bare rutile TiO2(110), Cl atom (in Cl3Ti; bonded to Ti) of the adsorbed product of the step TiCl4 → TiCl3* + Cl*, coverage 0.87 per nm² | HSE06 ΔSCF on r2SCAN+rVV10 geometries (remark: not checked against measurements; the product may have lower forms) | core-level Cl 2p3/2 binding-energy shift (relative to Cl bonded to Ti in gaseous TiCl4) -1.82 eV
B solute diffusion along the fcc-Rh Σ7 (321)/[-111] symmetric tilt GB | r2SCAN (remark: this method missed its lab check) | activation energy including any defect formation (along [-111]) 1.10 eV | activation energy including any defect formation (along [1-45]) 1.69 eV | activation energy in the easiest direction minus the bulk's -1.07 eV | activation energy in the easiest direction minus the bulk's, plus the segregation energy -2.13 eV
Hf at the symmetric Σ7 [-111] tilt grain boundary on the (321) plane in bcc Mo, A = 0.93 nm² per solute | PBEsol (remark: only its sign in r2SCAN was checked against measurements) | Rice-Wang change in the work of separation per solute atom (negative if embrittling) (solute left where the cleavage finds it) 0.10 eV
SiO2 on (001)-oriented Si with 1.5% compressive biaxial strain applied, Si atom (bonded to 4 O at 1.61 to 1.62 Å; bonded to the added O; 3.4 Å into the amorphous SiO2 from the interface) at interstitial O (charge -1; spin moment 1 μB; 4.1 Å into the amorphous SiO2 from the interface) in a stack | r2SCAN ΔSCF on HSE06 geometries (remark: atoms' shifts narrowly missed their lab check; one small model of the interface; the mean of any spin-split line; includes a wider rearrangement of the stack; atoms move off their sites; a lower structure may be missing; the frozen core made Si's shifts 12% too large in test molecules; not converged with the cell's size) | core-level Si 2p binding-energy shift (relative to the same atom without the defect) -0.40 eV
AlOF in amorphous form, ligand transfer F* + SiCl(CH3)3 → Cl* + SiF(CH3)3, which hands Cl to a top Al atom (originally bonded to 4 F and 2 O), simulation cell with a 1.39 nm² cross-section parallel to the surface | HSE06-D3(BJ)//r2SCAN+rVV10 (remark: not checked against measurements; one site of one small amorphous model; the starting site has a lower form) | adsorption energy before reaction (negative if bound) -0.72 eV | reaction energy (from the separated reactants to the separated products) -0.11 eV | reaction energy (from the separated reactants to the adsorbed products, before desorption) -1.42 eV | desorption energy of the gaseous product 1.31 eV
amorphous In-Ga oxide (In:Ga = 1:1), defect-free | r2SCAN (remark: such values missed their lab check, which had only other elements; a learned potential made the glass) | mean size of the quadrupole coupling C_Q of ¹¹⁵In (mean over 8 quenched samples) 215 MHz | mean size of the quadrupole coupling C_Q of ¹¹⁵In (lowest of 8 quenched samples) 193 MHz | mean size of the quadrupole coupling C_Q of ¹¹⁵In (highest of 8 quenched samples) 228 MHz | scatter (1σ) of the mean size of the quadrupole coupling C_Q of ¹¹⁵In (over 8 quenched samples) 10 MHz
wurtzite ZnO(10-10) face after fluorination to 11.9 F atoms per nm², F atom (in F6W; bonded to W; one of 2 alike) of reacted WF6 (split into F5W (on O and Zn) and F (on Zn)), areal coverage of 0.75 per square nanometer | r2SCAN ΔSCF on r2SCAN+rVV10 geometries (remark: not checked against measurements; the surface is metastable, as it has a lower form; other products may be lower; less sure, as electrons probably drifted into a level that the hole pulls down) | core-level F 1s binding-energy shift (relative to F bonded to W in gaseous WF6) -1.31 eV | final-state (screening) part of the F 1s shift (relative to F bonded to W in gaseous WF6) -1.23 eV
HCl on Ni-terminated δ-Ni2Si(100) (b < a < c setting) with 11.5 H nm⁻² preadsorbed, 1.05 nm² of surface per periodic cell | rev-vdW-DF2 (remark: this method missed its lab check on clean surfaces; an adsorbed state may be short-lived) | adsorption energy (negative if bound) -0.29 eV | change in adsorption energy from the clean surface (positive if weaker) 0.20 eV
dissociation of adsorbed AlI3 into adsorbed AlI2 and I on Al/Sc-terminated Al3Sc(111) with 16.4 preadsorbed Al atoms per nm², 1.16 nm² of surface per periodic cell | harmonic transition-state theory on RPBE//rev-vdW-DF2 (remark: the surface itself rearranges; counts from the reactant's rearranged layer; may be too fast, as any rise to the separated fragments isn't counted) | log10 of the reaction probability per collision from the gas (300 °C) 0.0
Ga dangling bond (backed by two As and one O) with added SH near the interface of Al2O3 on cation-terminated In0.5Ga0.5As(001), depth 0.4 Å in In0.5Ga0.5As from interface 1, upper cation-terminated In0.5Ga0.5As(001)/Al2O3 interface | r2SCAN (remark: one site in one model; shallow levels aren't counted; a lower structure may be missing) | stable charge across the gap of In0.5Ga0.5As 0.00 e
amorphous Nb2O5, reaction Nb-O + NH3 → Nb-NH2 + H-O of one molecule with one Nb-O bond, at one 2.05 Å bond picked as typical, with the attacked Nb bonded to 7 O, and the leaving O to 2 Nb at an angle of 110° to the bond | PBE0-D3(BJ) on r2SCAN+rVV10 geometries (remark: the same calculation in r2SCAN+rVV10 missed its lab check on reaction energies; a learned potential made the glass; other bonds change too; the search is unsure in glasses with a metal; the attacked bond doesn't fully break) | reaction energy (from the free gas and the empty glass, negative if favourable) 0.21 eV
bare SnO2(110) in the rutile structure, ordered monolayer of the alcohol C4H10O (R-OH → RO* + H*, R = butyl, H* on a surface anion) | BEEF-vdW on rev-vdW-DF2 geometries (remark: not checked against measurements; sensitive to the slab's thickness; a small difference, which magnifies errors) | reaction energy per added molecule (on going from 2.33 to 3.11 per nm², negative if favourable) -1.3 eV